formula  case  functional  remark  principal ²⁵Mg hyperfine value (smallest in size) [MHz]  principal ²⁵Mg hyperfine value (middle in size) [MHz]  principal ²⁵Mg hyperfine value (largest in size) [MHz]
baddeleyite-type HfO₂  Mg–S complex (Mg_Hf–S_O), charge -1, spin 1/2, on the O site with 3 Hf at a mean 2.08 Å, about C1 symmetry, nucleus: Mg with 4 O at 1.95 to 2.21 Å and 1 S at 2.36 Å, part of the defect, 2.36 Å from the atom with the most spin  HSE  this charge is never the stable one; the isotropic part lacks core polarization  -0.27  -0.50  -1.73